DD-PBE0 on HSE06 geometries gives vanadium (V, which isn't a vacancy) on Si's site in α-quartz SiO2 (P3221) (charge 0, spin 1/2, about C2 symmetry, nucleus: O with 1 Si at 1.62 Å and 1 V at 1.76 Å, 1.76 Å from the atom with the most spin, mean of 2 alike) an isotropic ¹⁷O hyperfine coupling a of 3.18 MHz, an axial ¹⁷O hyperfine coupling b (A∥ = a + 2b) of -5.56 MHz, a quadrupole coupling eQVzz/h of ¹⁷O of -3.50 MHz and a net spin on the atom (in its Voronoi cell) of 0.010 electrons. r²SCAN+rVV10 predicts that SiH2I2 adsorbed on Mo(110), with half a layer of O in threefold hollows (2×1) (coverage 0.89 per nm², intact) (remark: at best metastable, as a reacted form is lower in r2SCAN+rVV10) has a net Bader charge on the adsorbate of 0.15 e and a work function change on adsorption of -0.94 eV. r²SCAN-D4//ωB97X-D3(BJ) predicts that dissociative electron attachment to gas-phase PH3 yielding PH2⁻ + H (remark: not checked against measurements) has a thermochemical threshold energy at 0 K of 2.23 eV. HSE06-D3(BJ)//r²SCAN+rVV10 predicts that the etch step (*Ge)(*GeH)2GeH + HF(g) + NH3(g) → (*Ge)(*GeH)2GeF + H2(g) + NH3(g) (HF replacing H, with NH3 as the proton's relay) on Ge(110), with one H on each top Ge atom (1.36 nm² cell) (remark: its k-points omit Γ, so the gap may be too wide) has a calculated gap of the thin slab with its surface states (before the step) of 2.47 eV, a highest occupied level of the slab (before the step, relative to vacuum) of -5.15 eV, a lowest unoccupied level of the slab (before the step, relative to vacuum) of -2.68 eV, a calculated gap of the thin slab with its surface states (at the transition state) of 2.34 eV, a calculated gap of the thin slab with its surface states (after the step, with any gaseous product gone) of 2.48 eV and a highest occupied level of the slab (after the step, with any gaseous product gone, relative to vacuum) of -5.36 eV. DD-r²SCAN predicts that the C-H pair (C_Si–H_i) in diamond cubic Si (net spin 0 μB at charge +1 and 1 μB at charge 0) (remark: such values missed their lab check) has an emission width at 0 K (electron capture at charge +1) of 0.10 eV. rev-vdW-DF2 predicts that the reaction MoO(NH)Cl2* → MoONCl2* + H* on Mo/N-terminated β-Mo2N(001) (remark: this method missed its lab check) has an activation barrier from the adsorbed reactant of 1.19 eV. r²SCAN on r²SCAN+rVV10 geometries predicts that a C atom (in C9H24HfN3; bonded to 2 H, N and C; one of 3 alike) of the adsorbed product of the step O-H* + Hf(NEtMe)4 → O-Hf(NEtMe)3* + HNEtMe on monoclinic HfO2(001) hydroxylated to 7.6 bridged OH groups/nm² (coverage 0.95 per nm²) (remark: the product may have lower forms) has a Bader charge of C (ground state) of 0.38 e, a Bader charge of C (with the core hole, counting its charge) of -0.74 e, an adsorbate's gain of Bader electrons with the core hole (which overstates the charge transfer) of 0.14 and a range of the initial-state C 1s shifts over the like atoms (highest less lowest) of 0.21 eV. harmonic transition-state theory on r²SCAN+rVV10//rev-vdW-DF2 predicts that the reaction CH2CHCCH* + O* → CHCHCCH* + OH* on Ir(211) (remark: the same calculation in rev-vdW-DF2 missed its lab check on barriers) has a log10 of the forward rate constant in s⁻¹ (200 °C, per site at unit coverages) of -3.6, a log10 of the forward rate constant in s⁻¹ (300 °C, per site at unit coverages) of -0.6, a log10 of the forward rate constant in s⁻¹ (400 °C, per site at unit coverages) of 1.5 and a log10 of the backward rate constant in s⁻¹ (300 °C, per site at unit coverages) of -0.8. RPBE + Boltzmann transport predicts that D019 MoRh3 (remark: the same calculation in r2SCAN missed its lab check) has an electron mean free path at 295 K, as ρλ over the phonon-limited resistivity (along a) of 4.70 nm, an electron mean free path at 295 K, as ρλ over the phonon-limited resistivity (along c) of 3.80 nm, a current-weighted electron mean free path at 295 K (along a) of 6.28 nm and a current-weighted electron mean free path at 295 K (along c) of 5.25 nm. r2SCAN gives the Hf-O pair (HfSi–ON) in beta-Si3N4 (charge -3, C1 but nearly Cs symmetry, atom: the defect's O, with 1 Si and 1 Hf as neighbours) an on-site force constant (stiffest axis, with all other atoms held) of 39.6 eV/Å², an on-site force constant (middle axis, with all other atoms held) of 13.8 eV/Å² and an on-site force constant (softest axis, with all other atoms held) of 5.02 eV/Å². r2SCAN gives an O atom (bonded to 3 In; 2.90 Å from the defect) at interstitial H (charge -1; as H on metal; nearest metals In at 1.9 Å, In at 2.0 Å, In at 2.8 Å, In at 2.8 Å and In at 3.3 Å) in amorphous In2O3 (remark: such values missed their lab check; a learned potential made the glass; usually not the lowest form at this charge) a quadrupole coupling C_Q of ¹⁷O of 4.55 MHz and a field-gradient asymmetry η of 0.68. scalar-relativistic r²SCAN predicts that an isolated system of two neutral neon atoms (lowest electronic state found, spin-unrestricted) has an expectation value of S² (0.35 Å apart) of 6.00, an expectation value of S² (0.4 Å apart) of 2.00, an expectation value of S² (0.45 Å apart) of 0.00, an expectation value of S² (0.5 Å apart) of 0.00, an expectation value of S² (0.6 Å apart) of 0.00 and an expectation value of S² (0.7 Å apart) of 0.00. r2SCAN predicts that Fe incorporated on the Ni sublattice (FeNi) in CaF2-type NiSi2 (remark: not checked against measurements) has an isotropic principal value of the elastic dipole (positive if it expands the crystal) of -5.3 eV. HSE06-D3//r²SCAN+rVV10 predicts that HCl on GaN(0001) with 75% of top Ga sites capped by OH and 25% by H2O (coverage 0.95 per nm², intact) (remark: not checked against measurements; the slab has an unscreened polarization field; the surface is metastable, as it has a lower form; at best metastable, as a reacted form is lower in r2SCAN+rVV10) has an adsorption energy (negative if bound) of -0.47 eV. rev-vdW-DF2 gives SiF surface species on an WSi2(112) slab (tetragonal, Si-terminated) (remark: this method missed its lab check; the surface itself rearranges) a formation energy (against HF(g), SiH4(g) and H2(g)) of -1.29 eV. LAK on r²SCAN geometries gives an O atom (bonded to 2 In and 2 Zn at 2.05 to 2.21 Å) in amorphous InGaZnO4 with a low mass density of 4.75 g cm⁻³ (defect-free, quenched sample 4) (remark: such values missed their lab check; a learned potential made the glass) a quadrupole coupling C_Q of ¹⁷O of 2.17 MHz. LAK + defect scattering theory gives off-center N on the Si site in tetragonal MoSi2 (I4/mmm) (remark: not checked against measurements; only the initial slope, as a whole at.% may add far less; may not be converged with the cell's size) a residual resistivity in the dilute limit (averaged over directions) of 31.3 μΩ cm per at.%. B2GP-PLYP-D3(BJ)//ωB97X-D3(BJ) predicts that the gas-phase dissociative ionization e⁻ + nHexNH2 → CH3CH2CH2CH2CH2⁺ (rearranged) + CH2NH2 + 2 e⁻ (parent molecule: hexylamine) (remark: this method's mean absolute error is over its lab check's limit) has a thermochemical threshold energy at 0 K of 10.26 eV. r2SCAN gives an In atom (with a share of the trapped electrons; neighbours O at 2.08, 2.15, 2.24, 2.41 and 2.48 Å; nearest metal Ga at 2.58 Å; 1.77 Å from the defect) at an O vacancy holding one H (charge -1; as H on metal; the missing O was bonded to 1 In and 3 Zn; nearest metals Ga at 1.5 Å, In at 1.8 Å, Zn at 2.5 Å, Zn at 2.6 Å and Zn at 3.3 Å) in amorphous indium gallium zinc oxide with an atomic ratio of In:Ga:Zn = 1:1:4 (remark: not checked against measurements; a learned potential made the glass; metals trap two of the electrons, and in HSE06 such forms are almost never as stable as charge +1; without the cell's charged background, about 0.2 eV higher per unit of positive charge; with the core hole its sign may differ) an initial-state In 1s binding-energy shift (relative to its element's mean in the defect-free film) of -0.22 eV and an initial-state In 1s binding-energy shift (relative to the same atom without the defect) of -0.03 eV. r²SCAN+rVV10 gives the reaction Si-CH3 + H2 → Si-H + CH4 of one molecule with one Si-CH3 bond in non-crystalline SiC hydrogenated to 42 at.% H (cell formula Si40C44H60) (at one 1.88 Å bond picked as typical, with the attacked Si bonded to 4 C, and the leaving C to 3 H and 1 Si at angles of 109°, 112° and 113° to the bond, with the molecule beside it, before it reacts) (remark: the glass is a bond-switching model) a distance from the attacked Si to the leaving C of 1.88 Å, a distance from the attacked Si to the molecule's attacking H of 3.74 Å, a distance from the molecule's attacking H to the transferred H of 0.74 Å and a distance from the leaving C to the transferred H of 3.53 Å. r²SCAN-D4/SMD//B3LYP-D4 gives Si–N bond cleavage in Si(CH3)(NH2)2-NHSiH3 (a cluster model of SiCN) by H3PO4 in aqueous solution (3 further explicit waters, etchant at 1 mol/L, associative path) (remark: this method missed its lab check) a Gibbs energy of the reactant complex relative to the separated reactants (25 °C) of -24.1 kJ/mol, a Gibbs energy of the first transition state relative to the separated reactants (Si-O forms, 25 °C) of 3.6 kJ/mol, a Gibbs energy of the first intermediate relative to the separated reactants (adduct, 25 °C) of -37.3 kJ/mol, a Gibbs energy of the second transition state relative to the separated reactants (2 H transfers, 25 °C) of -37.9 kJ/mol, a Gibbs energy of the second intermediate relative to the separated reactants (adduct, 25 °C) of -69.3 kJ/mol and a Gibbs energy of the third transition state relative to the separated reactants (2 H transfers, 25 °C) of -22.7 kJ/mol. RPBE + defect scattering theory predicts that RhSi (P213) (remark: not checked against measurements; only the initial slope, as a whole at.% may add far less; may not be converged with the cell's size) has a residual resistivity per at.% of excess Rh (dilute limit, with Si vacancy as the compensating defect) of 1020 μΩ cm. ωB97M-V//ωB97X-D3(BJ) gives the splitting of a free CHF2O molecule into neutral COF2 and H fragments (parent molecule: difluoromethoxy radical) (remark: not checked against measurements) a bond dissociation energy at 0 K of 0.21 eV. one-shot HSE06 on r²SCAN+rVV10 orbitals and geometries predicts that a slab model of the monoclinic ZrO2 (110) surface (P21/c, free-standing, 8 cation layers) (with 4 H2O taken up on each face per 39 Å² cell) (remark: this method missed its lab check; some molecules are loosely bound and turn easily; sensitive to the arrangement of H; the k-mesh can miss a band edge) has an ionisation energy (from the bulk band edge, mean of both faces) of 7.53 eV.